DFT-LDA gives ordered Hf0.75Zr0.25O2 (space group P-4m2, tetragonal) (-0.8% biaxial strain in the (110) plane) a cell length a of 3.528 Å, a unit cell dimension c of 10.09 Å, a crystal density of 9.982 g/cm3, a nearest-neighbor distance averaged over all atoms of 2.058 Å, a minimum first-shell coordination distance d_min of Hf of 2.055 Å and a d_max from Hf to its first coordination shell of 2.289 Å.